Calculated properties

Crystal, Space group, System, Method, Remark, Result, experiment
monoclinic AlBN₂, Cm, "neutral B vacancy (site 2 of 2), -0.5% biaxial epitaxial strain on (001) (ordered-phase indexing), 32-atom simulation cell, elemental phases as reference", SevenNet-l3i5 (machine-learned potential), -, formation energy 6.65 eV, -
orthorhombic KC (100) surface, Immm, 7.0 Å thick film, PBE+D3, doubtful: it includes the strain energy of another functional's geometry, surface energy 0.41 J/m², -
orthorhombic ScNaKCsF₆, Pmmm, -, DFT-LDA, -, volume 14.8 Å³ per atom, -
monoclinic PtSnS₄, P2/m, "isolated sheet, 2-layer", PBE0@PBE, -, calculated band gap 2.69 eV, -
Ga₂Al₄Te₃Se₃, -, isolated sheet, HSEsol, doubtful, electron affinity 3.46 eV, -
rhombohedral AlInAsSb, R3m, "neutral Al antisite on the In site, 28-site supercell", RPBE, -, calculated gap between filled and empty levels 0.165 eV, -
ScGaN2, P3m1, -, PET-OMAD-S (machine-learned potential), -, volume 12.8 Å³ per atom, -
Zn3SSe2, P63mc, "(10-10) surface, 10.3 Å film", DFT (PBE), -, electron affinity 3.96 eV, -
TaSiC2, R3m, "P substituting for Si, 1 in 7", MACE-MPA-0 (machine-learned potential), -, substitution energy 0.79 eV, -
CdZnSSe, P3m1, "(11-20) surface, 6.1 Å film", DFT (PBEsol), -, electron affinity 3.89 eV, -
tetragonal CdSrF₄, P4/mmm, -, LDA (VWN), doubtful, hole mass (harmonic mean over directions) 1.928 m_e, -
PtCu3, P2/m, "(100) surface, 4.2 Å film", DFT (r2SCAN), -, calculated band gap 0.00 eV, "bulk PtCu3 (disordered fcc (A1), Fm-3m): band gap 0 eV (metallic, no gap)"
MgZnO2, P-4m2, "N substituting for O, 1 in 16", DFT (PBEsol), -, net spin moment of the cell 1 μB; largest spin moment on one atom 0.637 μB, -
orthorhombic NbTa₂Ge₆ (001) surface, C222, 20.2 Å thick film, DFT (PBEsol), -, surface energy 2.06 J/m², -
rhombohedral GaInPAs (112̄0) surface, R3m, 8.3 Å thick film, revPBE, -, electron affinity 3.79 eV, -
monoclinic Hg₄Ca₃Sr₂Ba, Pm, -, DFT (PBEsol), -, volume 33.2 Å³ per atom, -